- SnZr3STe7 in P3m1, (0001) in-plane biaxial strain of -2.4%: HSE06 N(E) within ~0.4 eV of E_F 0.213 states/eV per atom
- Ir2CuZn in P4mm: r²SCAN N(E) within ~0.4 eV of E_F 0.691 states/eV per atom
- Ba2Au in P-3m1: rVV10 N(E) within ~0.4 eV of E_F 0.866 states/eV per atom
- HfTaNbAu in I4/mmm: LDA (VWN) N(E) within ~0.4 eV of E_F 0.870 states/eV per atom
- Hf2ZrGa3Al6 in Fmmm, +0.8% biaxial strain in the (001) plane: PBEsol N(E) within ~0.4 eV of E_F 0.313 states/eV per atom, strain energy per atom 2.007 meV atom⁻¹, average of the two in-plane principal stresses (tension taken as positive) 2.286 GPa
- LaYInAl in Imm2: vdW-DF3-opt1 N(E) within ~0.4 eV of E_F 0.593 states/eV per atom
- CdPtAgAu5 in Immm: PBEsol+SOC N(E) within ~0.4 eV of E_F 0.355 states/eV per atom
- CoGe2 in Cmce, +1.8% shear strain between [001] and [100]: r²SCAN+rVV10 N(E) within ~0.4 eV of E_F 0.383 states/eV per atom, strain energy per atom 1.061 meV atom⁻¹, τ_shear 1.357 GPa
- Sc3Cu2Al in P4/mmm: mBEEF N(E) within ~0.4 eV of E_F 0.621 states/eV per atom
- Cu4SnPbS6 in Cm: r²SCAN N(E) within ~0.4 eV of E_F 0.393 states/eV per atom
- ZrAu4 in I4/m: HISS+SOC N(E) within ~0.4 eV of E_F 0.286 states/eV per atom
- Ga2Al5As5Bi2 in R3m: optB88-vdW N(E) within ~0.4 eV of E_F 0.103 states/eV per atom
- Mg3Sr3As4P2 in P-62m: LDA (remark: doubtful) N(E) within ~0.4 eV of E_F 0.264 states/eV per atom
- ordered TiS0.25Se1.75 in P3m1: rVV10 N(E) within ~0.4 eV of E_F 0.404 states/eV per atom, polycrystalline shear modulus in the Voigt-Reuss-Hill approximation 23.05 GPa, VRH Young's modulus 57.69 GPa, elastic stiffness constant C11 108.1 GPa, elastic stiffness constant C12 26.78 GPa, elastic stiffness constant C13 17.68 GPa
- Nb3MoS8 in R3m, (0001) in-plane biaxial strain of -1.5%: r²SCAN+D3(BJ) N(E) within ~0.4 eV of E_F 0.564 states/eV per atom, strain energy per atom 7.207 meV atom⁻¹, average of the two in-plane principal stresses (tension taken as positive) -4.157 GPa
- CuAgMnSbS4 in I-4: r²SCAN N(E) within ~0.4 eV of E_F 0.267 states/eV per atom, spin polarisation of the electronic states near the Fermi level 29.45 %, maximum zone-centre vibrational frequency of the computational cell 289.5 cm-1, largest on-site spin moment 4.157 μB